## the reaction Ru(EtCp)* + H* → Ru* + EtCpH* on Ru(10-11), EtCpH: 1-ethylcyclopentadiene
RPBE//rev-vdW-DF2 results
remark: the saddle is only one stage's, and another may be higher; DFT didn't follow the whole path
activation barrier with respect to the separately adsorbed reactants: 2.83 eV